## gamma-glycine (C₂H₅NO₂), at a pressure of 4 GPa
HSE06+D3 results
volume change: -9.947 %

## Zn2SSe [R3m], at 3 GPa
DFT-r2SCAN results
volume change: -3.768 %

## tetragonal Sc₄In₃N₇ [I4/mmm, tetragonal], at a pressure of 12 GPa
DFT-r2SCAN results
volume change: -5.205 %

## trigonal HfTi₅C₄ [P3m1, trigonal], at a pressure of 8 GPa
DFT-r2SCAN results
volume change: -4.796 %

## Zr4GaSi [I422], at 3 GPa
DFT-r2SCAN results
volume change: -2.365 %

## tetragonal DyPtSb [I4̄m2, tetragonal], at a pressure of 6 GPa
DFT-PBEsol results
volume change: -5.040 %

## NbCo4Ti5 [P4/mmm], at 9 GPa
DFT-r2SCAN results
volume change: -5.112 %

## RhNi3Cu4 [I4/mmm], at 20 GPa
DFT-r2SCAN results
volume change: -8.020 %

## trigonal TiNb₃S₄Se₄ [P3m1, trigonal], at a pressure of 1.5 GPa
r²SCAN+D3(BJ) results
volume change: -3.298 %

## trigonal Si₆C₅Sn [P3m1, trigonal], at a pressure of 0.5 GPa
r²SCAN+rVV10 results
volume change: -0.631 %

## trirutile Li₂TiF₆, at a pressure of 6 GPa
DFT-PBEsol results
volume change: -8.372 %

## H6VO3F3 [R3m], at 3 GPa
DFT-PBEsol results
volume change: -11.40 %

## tetragonal C₃H₉In [P4₂/n, tetragonal], at a pressure of 4.5 GPa
rVV10 results
volume change: -18.87 %

## tetragonal FeNi₅As [P4/mmm, tetragonal], at a pressure of 7.5 GPa
DFT-PBEsol results
volume change: -3.478 %

## VNi7Ge2 [I4/mmm], at 4 GPa
DFT-r2SCAN results
volume change: -2.051 %

## tetragonal Ti₂Bi [I4/mmm, tetragonal], at a pressure of 4 GPa
DFT-r2SCAN results
volume change: -4.298 %

## triclinic AgAu₅In₄Sb₄ [P1̄, triclinic], at a pressure of 6 GPa
DFT-r2SCAN results
volume change: -6.922 %

## hexagonal Mg₃PN₃ [P6₃/mmc, hexagonal], at a pressure of 4.5 GPa
DFT-r2SCAN results
volume change: -3.846 %

## NbCo3NiAg [R3m], at 6 GPa
DFT-r2SCAN results
volume change: -2.908 %

## tetragonal CuGe₄Se₃Te₂ [I4mm, tetragonal], at a pressure of 4 GPa
DFT-r2SCAN results
volume change: -6.994 %

## trigonal Sn₂PtS₃Se₃ [P3m1, trigonal], at a pressure of 3 GPa
HSE06+D3 results
volume change: -8.865 %

## Fr2NiH4 [I4/mmm], at 4.5 GPa
DFT-HSE06 results
volume change: -20.90 %

## tetragonal NS₂ [P4₂nm, tetragonal], at a pressure of 8 GPa
r²SCAN+D3(BJ) results
volume change: -21.74 %

## Sb2S3 [R-3c], at 1 GPa
DFT-HSE06 results
volume change: -7.333 %